{"compound": "La2Ni4P3 (100) surface", "space_group": "I-4m2, tetragonal", "system": "5.9-Å-thick slab", "method": "GGA-PBEsol", "surface formation energy [J/m²]": 1.62}
{"compound": "Ti2Bi", "space_group": "I4/mmm", "system": "(100) surface, 4.1 Å film", "method": "GGA-PBEsol", "remark": "doubtful: the cells may differ in a second way, such as a distortion that only some of them made, so their differences needn't come from the stated change", "surface formation energy [J/m²]": 1.41}
{"compound": "AlO8ScTa2 (010) surface", "space_group": "Cmmm, orthorhombic", "system": "10.1-Å-thick slab", "method": "GGA-PBEsol", "surface formation energy [J/m²]": 0.54}
{"compound": "Br2ORb4 (100) surface", "space_group": "I4/mmm, tetragonal", "system": "10.8-Å-thick slab", "method": "r²SCAN", "surface formation energy [J/m²]": 0.16}
{"compound": "RhTa (101) surface", "space_group": "P4/mmm, tetragonal", "system": "18.2-Å-thick slab", "method": "r2SCAN+SOC", "surface formation energy [J/m²]": 2.42}
{"compound": "MoNb3W4 (110) surface", "space_group": "P4mm, tetragonal", "system": "6.7-Å-thick slab", "method": "GGA-PBEsol", "surface formation energy [J/m²]": 3.16}
{"compound": "V3W6Cr2", "space_group": "C2/m", "system": "(110) surface, 12.7 Å film", "method": "N12", "remark": "doubtful: it includes the strain energy of another functional's geometry", "surface formation energy [J/m²]": 3.56}
{"compound": "AuNbRu (100) surface", "space_group": "Cmcm, orthorhombic", "system": "9.2-Å-thick slab", "method": "MS-B86bl", "remark": "doubtful: it includes the strain energy of another functional's geometry", "surface formation energy [J/m²]": 2.18}